Compound; Symmetry; System; Theory; Remark; Result
KPt₂Se₃; R3̄m, rhombohedral; neutral Va_K defect, 24-site supercell; r²SCAN; doubtful; "total magnetization of the cell 0.335 Bohr magnetons; maximum spin magnetic moment on a single atom 0.027 Bohr magnetons"
Pb2CdS2Se; P-3m1; (10-10) surface, 14.2 Å film; GGA-PBEsol; -; surface energy 0.44 J/m2